Calculated properties

- glassy Te67Si33: r²SCAN+rVV10 (remark: a learned potential made the glass) harmonic heat capacity at 100 K 0.173 kJ/(kg K), harmonic heat capacity at 150 K 0.204 kJ/(kg K), harmonic heat capacity at 200 K 0.224 kJ/(kg K), harmonic heat capacity at 250 K 0.236 kJ/(kg K), harmonic heat capacity at room temperature 0.243 kJ/(kg K), harmonic heat capacity at 400 K 0.251 kJ/(kg K)
- glassy Te47Ge21As18Se14: r²SCAN+rVV10 (remark: a learned potential made the glass) harmonic heat capacity at 500 K 0.246 kJ/(kg K), harmonic heat capacity at 600 K 0.248 kJ/(kg K)